DFT results

LDA predicts that Hf3SnO8 (P3m1, No. 156) ((0001) biaxial strain, ε = +1%) has an electron effective mass m* of 1.11 m0.

GGA-PBE predicts that Y2SeTe2 (P-6m2, No. 187) has an electron effective mass m* of 0.95 m0.

GGA-PBEsol gives Al2GaInN4 (P3m1, No. 156) (uniaxially strained by +0.5% along [1-100]) an electron effective mass m* of 0.20 m0.

GGA-PBE gives a freestanding sheet of Sb2SeTe2 (+3% uniaxial strain along the shortest lattice vector) an electron effective mass m* of 0.10 m0.

GGA-PBEsol predicts that MoTiMn2O7 (Cm, No. 8) has an electron effective mass m* of 1.76 m0.

GGA-PBEsol predicts that copper(I) selenide (Pn-3m, No. 224) has an electron effective mass m* of 0.28 m0.

GLLB-SC predicts that SbTaCl8 (Cmmm, No. 65) (pressurized to 2 GPa) has an electron effective mass m* of 0.64 m0.

r2SCAN+D4 predicts that AlBaBO3F2 (P-62c, No. 190) ((0001) biaxial strain, ε = -1.5%) (remark: doubtful: the differences between the cells may be largely numerical noise or rounding) has an electron effective mass m* of 0.46 m0.

GLLB-SC gives zinc metasilicate (C2/m, No. 12) (uniaxially strained by -2.25% along [010], zero transverse strain) an electron effective mass m* of 0.39 m0.

vdW-DF-C09 predicts that Ba2AlTaO6 (P4/mmm) (+1% biaxial strain in the (100) plane) has an electron effective mass m* of 0.40 m0.

GGA-PBE gives Ruddlesden-Popper Zr2Ba3S7 (I4/mmm, No. 139) (-2.4% biaxial (001) strain at constant perpendicular cell length) an electron effective mass m* of 0.22 m0.

revPBE predicts that GaNaK2P2 (Ibam, No. 72) (uniaxially strained by +3% along [010]) has an electron effective mass m* of 0.19 m0.